Crystal  Symmetry  Method  Result
Ti2Pd8Ge  Immm  DFT-r2SCAN  colour CIELAB (L*) 81; colour CIELAB (a*) -2; colour CIELAB (b*) -1; colour CIELAB (C*) 2
AgSb  P-1  DFT-r2SCAN  mean Bader basin volume (Ag) 21.0 Å³; mean Bader basin volume (Sb) 27.2 Å³
EuAsO2Cl  P21/m  r²SCAN shifted to the HSE06 gap  calculated onset above band gap 0.04 eV; onset of direct absorption at 10 per μm 2.55 eV; direct absorption at 589 nm 0.00 per μm; efficiency of an ideal solar cell 0.5 μm thick by direct absorption 13.5 %
C10H14MnO9  P-1  r²SCAN+rVV10  volume 9 Å³ per atom
C12H16FNO5  P21  r²SCAN+rVV10  mean Bader basin volume (C) 8.3 Å³; mean Bader basin volume (H) 5.1 Å³; mean Bader basin volume (O) 14.6 Å³; mean Bader basin volume (N) 14.0 Å³; mean Bader basin volume (F) 17.6 Å³
Ni2CoSe6  C2/m  r²SCAN+rVV10  interband ε2 (3 eV) 9.4; interband ε2 (5 eV) 4.8
La2NbIr3Ge4  P-4m2  DFT-r2SCAN  states at the Fermi level per eV per atom of its element (La 5d) 0.64; states at the Fermi level per eV per atom of its element (La 4f) 0.10; states at the Fermi level per eV per atom of its element (Nb 4d) 1.09; states at the Fermi level per eV per atom of its element (Ir 5d) 0.66; states at the Fermi level per eV per atom of its element (Ge 4s) 0.036; states at the Fermi level per eV per atom of its element (Ge 4p) 0.36
Na3Sc3CrO8  R-3m  r²SCAN+U shifted to the HSE06 gap  refractive index at long wavelengths 1.90; electronic permittivity 3.62; refractive index at 589 nm 1.96; birefringence at long wavelengths 0.161; birefringence at 589 nm 0.177; onset of direct absorption at 1 per μm 2.76 eV